Q: What does DFT-r2SCAN give for YMgAg (P-62m) (r2SCAN structure)?
A: The (ρ₀λ)_a, constant mean free path is 21.7 ×10⁻¹⁶ Ω m², the (ρ₀λ)_c, constant mean free path is 9.03 ×10⁻¹⁶ Ω m² and the constant-mean-free-path ρλ (harmonic mean over the three principal axes) is 14.8 ×10⁻¹⁶ Ω m².